crystal; symmetry; system; functional; remark; result
monoclinic hafnium dioxide; P21/c; F-Al pair (F_O–Al_Hf), charge +1, spin 1/2, on the O site with 3 Hf at a mean 2.08 Å, about C1 symmetry, nucleus: O with 3 Hf at 2.12 to 2.21 Å and 1 O at 2.40 Å, with the most spin; r2SCAN on HSE06 geometries; a lower, rearranged state exists; "¹⁷O C_Q -9.96 MHz; spin density integrated over the atom's Voronoi cell 0.630 electrons"
alpha-quartz silicon dioxide; -; Au interstitial (Au_i), charge +2, spin 1/2, about C2 symmetry, nucleus: O with 2 Si at 1.62 to 1.66 Å, 2.58 Å from the atom with the most spin, mean of 2 alike; r2SCAN on HSE06 geometries; -; "¹⁷O C_Q -4.83 MHz; spin density integrated over the atom's Voronoi cell 0.038 electrons"
HfZrO4; Pc; Ge on Hf's site, polar orthorhombic phase, Hf and Zr in alternate (001) planes, charge -1, spin 1/2, about C1 symmetry, nucleus: O with 1 Ge at 1.93 Å, 1 Hf at 2.07 Å and 1 Zr at 2.19 Å, 1.93 Å from the atom with the most spin; r2SCAN on HSE06 geometries; this charge is never the stable one; "¹⁷O C_Q -3.70 MHz; spin density integrated over the atom's Voronoi cell 0.073 electrons"
α-Al2O3; R-3c; C on Al's site, charge 0, spin 1/2, about C3 symmetry, nucleus: O with 4 Al at 1.85 to 2.00 Å, 3.86 Å from the atom with the most spin, mean of 3 alike; r2SCAN on HSE06 geometries; -; "¹⁷O C_Q 2.54 MHz; spin density integrated over the atom's Voronoi cell 0.005 electrons"
α-quartz germanium oxide; P3121; F atom occupying an O lattice site (F_O), charge 0, spin 1/2, about C1 symmetry, nucleus: O with 2 Ge at 1.73 to 1.74 Å, 4.14 Å from the atom with the most spin; r2SCAN on HSE06 geometries; this charge is never the stable one; "¹⁷O C_Q -6.94 MHz; spin density integrated over the atom's Voronoi cell 0.008 electrons"
anatase (titania); -; Cu atom occupying a Ti lattice site (Cu_Ti), charge -2, spin 1/2, about C2v symmetry, nucleus: O with 2 Ti at 1.85 to 1.92 Å and 1 Cu at 1.98 Å, 1.98 Å from the atom with the most spin, mean of 2 alike; r2SCAN on HSE06 geometries; -; "¹⁷O C_Q -1.92 MHz; spin density integrated over the atom's Voronoi cell 0.048 electrons"
InGaZnO4 (indium gallium zinc oxide); P2/m; antisite Zn on the Ga sublattice (Zn_Ga), Ga and Zn ordered in rows, charge 0, spin 1/2, about Cs symmetry, nucleus: O with 1 Zn at 2.00 Å and 3 In at 2.16 to 2.17 Å, 2.89 Å from the atom with the most spin, mean of 2 alike; DD-PBE0 on HSE06 geometries; the sign means little, as η is near 1; ¹⁷O C_Q -0.55 MHz
HfSiO4 (hafnium orthosilicate); I41/amd; vacant Si site (Va_Si), charge +1, spin 3/2, about Cs symmetry, nucleus: O with 1 Si at 1.78 Å and 2 Hf at 2.20 to 2.29 Å, 4.59 Å from the atom with the most spin, mean of 2 alike; r2SCAN on HSE06 geometries; "this charge is never the stable one; a lower, rearranged state exists; the state is in doubt; the ground state is unsure"; "¹⁷O C_Q -6.11 MHz; spin density integrated over the atom's Voronoi cell 0.452 electrons"
ZnO (zinc(II) oxide); -; Co atom occupying a Zn lattice site (Co_Zn), charge +1, spin 2, about Cs symmetry, nucleus: O with 4 Zn at 1.96 to 2.00 Å, 3.2 Å from the atom with the most spin; r2SCAN on HSE06 geometries; -; "¹⁷O C_Q 0.25 MHz; spin density integrated over the atom's Voronoi cell -0.001 electrons"
beta-gallia; -; vacancy-Si pair (Va_Ga–Si_Ga), charge -1, spin 1/2, on the Ga site with 4 O at a mean 1.84 Å and the Ga site with 4 O at a mean 1.84 Å, about Cs symmetry, nucleus: O with 3 Ga at 1.84 to 1.95 Å, 2.47 Å from the atom with the most spin; r2SCAN on HSE06 geometries; this charge is never the stable one; "¹⁷O C_Q 5.61 MHz; spin density integrated over the atom's Voronoi cell 0.051 electrons"